First-principles data

Y2AgGa (space group Amm2) by DFT-r2SCAN → colour CIELAB (L*) 78, colour CIELAB (a*) -2, colour CIELAB (b*) 15, colour CIELAB (C*) 15
trigonal Sr2Au6In (space group P-3m1) by DFT-r2SCAN → colour CIELAB (L*) 86, colour CIELAB (a*) -3, colour CIELAB (b*) 6, colour CIELAB (C*) 7
tetragonal Ti5IrZn4 (space group P4/mmm) by DFT-r2SCAN → colour CIELAB (L*) 78, colour CIELAB (a*) 2, colour CIELAB (b*) 4, colour CIELAB (C*) 5
tetragonal Hf5Ru4Al (space group P4/mmm) by DFT-r2SCAN → colour CIELAB (L*) 77, colour CIELAB (a*) -1, colour CIELAB (b*) 3, colour CIELAB (C*) 3
Sr4AuSb2 (space group R-3m) by r2SCAN+rVV10 → colour CIELAB (L*) 63, colour CIELAB (a*) 5, colour CIELAB (b*) -15, colour CIELAB (C*) 16
hexagonal CaLaNi4Sn2 (space group P-6m2) by DFT-r2SCAN → colour CIELAB (L*) 74, colour CIELAB (a*) -3, colour CIELAB (b*) 4, colour CIELAB (C*) 5
LaRhPdAu (space group Pmmm) by DFT-r2SCAN → colour CIELAB (L*) 76, colour CIELAB (a*) 1, colour CIELAB (b*) 1, colour CIELAB (C*) 1
cubic Mg6AlO8 (space group Fm-3m) by DFT-r2SCAN → colour CIELAB (L*) 10, colour CIELAB (a*) 8, colour CIELAB (b*) -9, colour CIELAB (C*) 12
tetragonal ScHf2Ga9 (space group P4/mmm) by DFT-r2SCAN → colour CIELAB (L*) 81, colour CIELAB (a*) 0.00, colour CIELAB (b*) -4, colour CIELAB (C*) 4
TbRh3B (space group Pm-3m) by DFT-r2SCAN → colour CIELAB (L*) 79, colour CIELAB (a*) 3, colour CIELAB (b*) -7, colour CIELAB (C*) 7
Zr2RhZn (space group P4/mmm) by DFT-r2SCAN → colour CIELAB (L*) 80, colour CIELAB (a*) -3, colour CIELAB (b*) 11, colour CIELAB (C*) 12
orthorhombic Sc2Ag3Ga2 (space group Cmmm) by DFT-r2SCAN → colour CIELAB (L*) 80, colour CIELAB (a*) -3, colour CIELAB (b*) 2, colour CIELAB (C*) 4
TaVSi (space group P4/nmm) by DFT-r2SCAN → colour CIELAB (L*) 79, colour CIELAB (a*) -2, colour CIELAB (b*) 2, colour CIELAB (C*) 2
rhombohedral Zr2AsP (space group R3m) by DFT-r2SCAN → colour CIELAB (L*) 76, colour CIELAB (a*) -1, colour CIELAB (b*) 5, colour CIELAB (C*) 5
cubic Cs2AgAuCl6 (space group Fm-3m) by r2SCAN+rVV10 → colour CIELAB (L*) 40, colour CIELAB (a*) 18, colour CIELAB (b*) 31, colour CIELAB (C*) 36
rhombohedral Ba2Pt2Al (space group R-3m) by r2SCAN+rVV10 → colour CIELAB (L*) 72, colour CIELAB (a*) 1, colour CIELAB (b*) -2, colour CIELAB (C*) 2
orthorhombic SrPtGeSi (space group Cmcm) by DFT-r2SCAN → colour CIELAB (L*) 70, colour CIELAB (a*) 3, colour CIELAB (b*) 0.00, colour CIELAB (C*) 3
orthorhombic PrTe2Se (space group Cmcm) by r2SCAN+rVV10 → colour CIELAB (L*) 78, colour CIELAB (a*) 11, colour CIELAB (b*) 18, colour CIELAB (C*) 21
tetragonal BaPd2SnS4 (space group I-42m) by DFT-r2SCAN → colour CIELAB (L*) 59, colour CIELAB (a*) 1, colour CIELAB (b*) 5, colour CIELAB (C*) 5
tetragonal LaAgGa2Al4 (space group P4/mmm) by DFT-r2SCAN → colour CIELAB (L*) 78, colour CIELAB (a*) 0.00, colour CIELAB (b*) -3, colour CIELAB (C*) 3
tetragonal Y2RhAu (space group P4/mmm) by DFT-r2SCAN → colour CIELAB (L*) 72, colour CIELAB (a*) 6, colour CIELAB (b*) 5, colour CIELAB (C*) 8
NiGaGe (space group F-43m) by DFT-r2SCAN → colour CIELAB (L*) 74, colour CIELAB (a*) -1, colour CIELAB (b*) -18, colour CIELAB (C*) 18
trigonal SrCaZn2Ge2 (space group P-3m1) by DFT-r2SCAN → colour CIELAB (L*) 80, colour CIELAB (a*) -3, colour CIELAB (b*) 9, colour CIELAB (C*) 10
tetragonal La2NiPtC (space group P4/mmm) by DFT-r2SCAN → colour CIELAB (L*) 75, colour CIELAB (a*) -2, colour CIELAB (b*) 5, colour CIELAB (C*) 5